First-principles data

crystal, symmetry, case, method, remark, result
ZnInGaO4, R3m, "Li_i center, modeled as ordered, q = +1 defects at 1E20/cm³, no phonon scattering by electrons or holes", r2SCAN + T-matrix and Boltzmann transport, "this method missed its lab check on dopants that give free carriers; the defect's scattering is probably a little low; the real, disordered material conducts heat much less well", average inverse relaxation time for phonon-defect scattering at 0.5 THz 0.016 ns⁻¹; average inverse relaxation time for phonon-defect scattering at 1 THz 0.27 ns⁻¹; average inverse relaxation time for phonon-defect scattering at 1.5 THz 1.8 ns⁻¹
MgO, Fm-3m, "Re_Mg center, [defect] = 1×10²⁰ cm⁻³, q = -1, ignoring scattering from mobile carriers", HSE06 (partly with r2SCAN force constants) + T-matrix and Boltzmann transport, the same calculation in r2SCAN missed its lab check on dopants that give free carriers; the defect's scattering is probably a little low, average inverse relaxation time for phonon-defect scattering at 2 THz 7.1 ns⁻¹; average inverse relaxation time for phonon-defect scattering at 3 THz 69 ns⁻¹; average inverse relaxation time for phonon-defect scattering at 4 THz 400 ns⁻¹; average inverse relaxation time for phonon-defect scattering at 6 THz 190 ns⁻¹; average inverse relaxation time for phonon-defect scattering at 8 THz 120 ns⁻¹; average inverse relaxation time for phonon-defect scattering at 12 THz 140 ns⁻¹